We ran r2SCAN meta-GGA on Hf4ReOs4Sn in R-3m and found that its formation energy is -0.51 eV per atom. We ran r2SCAN meta-GGA on monoclinic CoSiTe in P2_1/c and found that its density is 6.98 g/cm³, its energy above competing phases is 170 meV/atom and its cohesive energy is 4.04 eV/atom. We ran DFT (PBE) on monoclinic Sr3H2Br4 in P2_1/m (NSP calculation) and found that its density is 3.93 g/cm³ and its cohesive energy is 3.27 eV/atom. When tetragonal Os4SrSi4 in P4_2/nmc is calculated with r2SCAN meta-GGA, the formation energy is -0.34 eV per atom. When Sr4CaPtPb2 in Fmmm is calculated with r2SCAN meta-GGA, the density is 5.96 g/cm³, the energy above competing phases is 62 meV/atom, the cohesive energy is 3.29 eV/atom and the states at Fermi level is 0.50 per eV per atom. We ran HSE06 hybrid DFT on trigonal GaLuTeO6 in P312 and found that its formation energy is -2.08 eV per atom. When orthorhombic MoNb2Zr2B4 in Immm (NSP calculation) is calculated with r2SCAN meta-GGA, the density is 7.38 g/cm³, the cohesive energy is 6.76 eV/atom and the states at Fermi level is 0.44 per eV per atom. We ran r²SCANh on FeTaO4 in I41md and found that its band gap by r2SCANh is 3.02 eV.